Computed values

Al₂ZnSnN₄ (Pm, #6) by DFT (LDA) → volume 11.7 A^3/atom
Be₂F₃I (Cm, #8), +1.5% uniaxial deformation along [010] by DD-RSH-CAM → calculated electronic band gap 8.45 eV
NpPd₂Ge₂ (I4/mmm, #139) by BEEF-vdW → density of states within about 0.2 eV of the Fermi energy 1.199 states/eV per atom, electron spin polarization in an energy window around EF 38.39 %, largest on-site spin moment 3.925 Bohr magnetons
Ga₄In₄P₅As₃ (Pmm2, #25) by DFT (r2SCAN) → hole effective mass (harmonic mean over directions) 0.154 mₑ